First-principles data

With TASK on r2SCAN geometries, we obtain for R3m InGaZnO4 with Ge substituted for 6.25% of the In atoms (7.7×10²⁰ cm⁻³) (crystal with Ga and Zn in separate layers, periodic array of neutral dopants, at the undoped r2SCAN lattice, no spin-orbit coupling) (remark: not checked against measurements) a Fermi energy measured from the bottom of the conduction band in the dopant-free host with as many added electrons and a uniform neutralizing background of 0.925 eV. With HSE06 on r2SCAN geometries, we obtain for GaAs (F-43m) with Si on 6.25% of the Ga sites (1.4×10²¹ cm⁻³) (periodic array of neutral dopants, at the undoped r2SCAN lattice, no spin-orbit coupling) (remark: not checked against measurements; the sampled k-points may miss some valleys) an E_F − E_C of 0.846 eV. Calculations on Sn-doped InAs (F-43m, 6.25% of In sites substituted, 1.1×10²¹ cm⁻³) (periodic array of neutral dopants, at the undoped r2SCAN+rVV10 lattice, no spin-orbit coupling) with TASK on r2SCAN geometries (remark: not checked against measurements; the sampled k-points may miss some valleys) yield a Fermi energy measured from the bottom of the conduction band in the dopant-free host with as many added electrons and a uniform neutralizing background of 1.399 eV. Calculations on bulk Ge (Fd-3m) containing Sb_Ge defects at a site fraction of 1.85% (8.1×10²⁰ cm⁻³) (periodic array of neutral dopants, at the undoped r2SCAN lattice, no spin-orbit coupling, conduction band edge taken at L) with DFT-r2SCAN (remark: not checked against measurements; the sampled k-points may miss some valleys) yield a Fermi energy measured from the bottom of the conduction band in the dopant-free host with as many added electrons and a uniform neutralizing background of 0.432 eV.